Compound & Symmetry & System & Theory & Result & observed \\
\hline
BiSbSe$_2$Te & - & 2D sheet, +0.75% biaxial strain in its plane & HSE06@PBE & theoretical band gap 1.31 eV & - \\
monoclinic HfTiVN$_3$ & C2 & - & LDA (VWN) & net moment 0.00 μB/atom & - \\
monoclinic Co$_2$PAs$_2$Cl & P2$_1$ & - & SevenNet-0 (machine-learned potential) & volume 15.0 Å³/atom & - \\
rhombohedral K$_2$B$_2$MnO$_6$ & R-3m & - & r2SCAN & largest spin moment on one atom 2.820 μB & - \\
Ga3PAsSb & Cm & - & PET-OMat-S+D3(BJ) (machine-learned potential) & energy of formation -0.23 eV/atom & - \\
tetragonal GaAlP$_2$ & P-4m2 & - & GFN1-xTB (tight binding) & volume 21.9 Å³/atom & - \\
Sb & - & 2D sheet & PBEsol & electron affinity 3.65 eV & - \\
trigonal InF$_3$ & P-3m1 & at 12 GPa & HSE06@PBE & theoretical smallest direct gap 6.598 eV & InF3 (R-3c) at ambient pressure: band gap = 8.2 eV \\
tetragonal SrCaHf$_2$O$_6$ & P4/mmm & - & PBEsol & energy of formation -3.31 eV/atom & - \\
tetragonal SnSi$_2$Ge$_3$ & I-4m2 & +1.5% biaxial strain in the (001) plane & PBE0 & theoretical smallest direct gap 1.292 eV & - \\
monoclinic In$_2$AlGaN$_4$ & Pm & - & PET-OMat-S (machine-learned potential) & volume 13.4 Å³/atom & - \\
monoclinic Bi$_3$SbTe$_6$ & Pm & - & PET-MAD-S 1.6+D3(BJ) (machine-learned potential) & volume 34.5 Å³/atom & - \\